First-principles data

[Sn(C3H2O4)2]2- in aqueous media, seesaw, singlet, ligand bound by 4 carboxyl O; ligand, in any protonation state: malonate / ωB97M-V/SMD//B3LYP-D4 with no outer waters / HOMO energy: -9.013 eV / LUMO energy (may be a diffuse state): 0.953 eV / ΔG_solv (implicit solvent): -705.3 kJ mol⁻¹ / magnitude of the dipole moment with the center of mass as origin: 6.56 D
Ir(111)-(2×2) with 0.25 ML of O in fcc sites, surface Ir atom (bonded to O and 9 Ir, and to Sn of the adsorbate; 1.1 Å below the adsorbate-free surface's top heavy atom) beside intact adsorbed SnCl4, adsorbate coverage of 0.98 per nm² / RPBE ΔSCF on r²SCAN+rVV10 geometries (remark: its lab check passed, but had no case like this; at best metastable, as a reacted form is lower) / EB(Ir 4f7/2) (EF = 0, calibrated to one experimental line): 60.80 eV / Ir 4f7/2 binding energy shift relative to the substrate peak: -0.01 eV
a single Bi adatom at a B step (with a triangular microfacet) of Pd(111) / transition-state theory on PBEsol (remark: the same calculation in r2SCAN+rVV10 missed its lab check on barriers; the program warned about an electronic state) / jump rate per path over the step edge to the lower terrace at 25 °C: 0.0031 s⁻¹ / jump rate per path over the step edge to the lower terrace at 100 °C: 2.8 s⁻¹ / jump rate per path over the step edge to the lower terrace at 250 °C: 6300 s⁻¹ / jump rate per path over the step edge to the lower terrace at 400 °C: 460000 s⁻¹
Ru(C2H5)Cl(CO)3(ads) → Ru(C2H4)Cl(CO)3(ads) + H(ads) on RuAl(110) with mixed Al/Ru termination / harmonic transition-state theory on optB88-vdW//rev-vdW-DF2 (remark: the same calculation in rev-vdW-DF2 missed its lab check on barriers; a ligand is bound by another atom than usual) / decadic logarithm of the forward rate coefficient in s⁻¹ at 200 °C: -1.9 / decadic logarithm of the forward rate coefficient in s⁻¹ at 300 °C: 0.6 / decadic logarithm of the forward rate coefficient in s⁻¹ at 400 °C: 2.3 / 300 °C reverse rate constant per site at unit coverages, log10(k/s⁻¹): -2.6